Simulation summary

Pt6GeSi2 in P-6, at 9 GPa by DFT (PBEsol) → lattice constant a 6.491 Å, lattice constant c 3.481 Å, density 16.99 g/cm³, mean distance to the nearest neighbour 2.443 Å, mean distance from the Pt site to its first shell of neighbours 2.658 Å
Mg2GeO2S2 in #8, biaxially strained by +2.4% in the (001) plane by DFT (PBEsol) → lattice constant a 11.87 Å, lattice constant b 6.862 Å, lattice constant c 5.410 Å, density 3.277 g/cm³, mean distance to the nearest neighbour 2.021 Å, shortest distance from Mg to its first shell of neighbours 2.106 Å
Ga3PAs2 in #9, biaxially strained by +2.25% in the (010) plane by r2SCAN meta-GGA → lattice constant a 7.002 Å, lattice constant b 11.74 Å, lattice constant c 7.000 Å, density 4.773 g/cm³, mean distance to the nearest neighbour 2.414 Å, shortest distance from P to its first shell of neighbours 2.383 Å
Au3Fe3O8 in #155, biaxially strained by -3% in the (0001) plane by DFT (PBE) → lattice constant a 7.591 Å, lattice constant c 10.19 Å, density 8.685 g/cm³, mean distance to the nearest neighbour 1.900 Å, shortest distance from Fe to its first shell of neighbours 1.814 Å, longest distance from Fe to its first shell of neighbours 1.911 Å
W2MnMgO8 in #12 by PBE+U → lattice constant a 10.53 Å, lattice constant b 9.687 Å, lattice constant c 7.252 Å, β of the conventional cell 106.7 °
CrAgNa2O3 in #2 by PBE+U → lattice constant a 5.471 Å, lattice constant b 5.676 Å, lattice constant c 6.385 Å
SrPdZnGe2 in I-4m2 by DFT (PBE) → lattice constant a 4.358 Å, lattice constant c 10.74 Å, density 6.591 g/cm³, mean distance to the nearest neighbour 2.735 Å, shortest distance from Zn to its first shell of neighbours 2.583 Å, longest distance from Zn to its first shell of neighbours 2.583 Å
Ge5SiN8 in Pm, +2.25% uniaxial strain along [010] by DFT (PBE) → lattice constant a 7.996 Å, lattice constant b 3.148 Å, lattice constant c 8.015 Å, density 4.778 g/cm³, mean distance to the nearest neighbour 1.826 Å, shortest distance from Si to its first shell of neighbours 1.746 Å
SnSiGe2 in Cm, -1% biaxial strain in the (100) plane by DFT (PBEsol) → lattice constant a 13.65 Å, lattice constant b 4.078 Å, lattice constant c 11.56 Å, density 4.977 g/cm³, mean distance to the nearest neighbour 2.471 Å, shortest distance from Sn to its first shell of neighbours 2.569 Å
Fe3C2 in #139, biaxially strained by +1% in the (001) plane by DFT (PBE) → lattice constant a 2.842 Å, lattice constant c 11.55 Å, density 6.821 g/cm³, mean distance to the nearest neighbour 1.882 Å, shortest distance from Fe to its first shell of neighbours 1.861 Å, longest distance from Fe to its first shell of neighbours 2.014 Å
Hf2LaKO6 in #123 by DFT (PBEsol) → lattice constant a 4.064 Å, lattice constant c 8.221 Å, density 7.717 g/cm³, mean distance to the nearest neighbour 2.197 Å
Sn2Ge3 in #166, biaxially strained by -0.8% in the (0001) plane by DFT (PBE) → lattice constant a 4.299 Å, lattice constant c 53.28 Å, density 5.319 g/cm³, mean distance to the nearest neighbour 2.592 Å, shortest distance from Sn to its first shell of neighbours 2.654 Å, longest distance from Sn to its first shell of neighbours 2.878 Å